First-principles data

compound  case  theory  remark  stable charge state at the a-In3GaZn2O8 VBM [e]  q at E_F = E_CBM of amorphous In3GaZn2O8 [e]
Ga_Hf near the a-HfO2/a-In3GaZn2O8 interface  interface 1, depth 0.1 Å into a-In3GaZn2O8, 6 oxygen neighbors  HSE06  one site in one model; shallow levels aren't counted  1  -1